Computed values

mBEEF gives an Au(Zn) center in trigonal ordered Mg₀.₂₅Hg₀.₅Zn₀.₂₅Te [P3m1] (1 in 4) (remark: doubtful: it includes the strain energy of another functional's geometry) a substitution energy E_sub of 1.04 eV.
DFT (r2SCAN) predicts that a Gd(In) center in InNTi₂ MAX phase (1 in 8) has a substitution energy E_sub of 1.03 eV.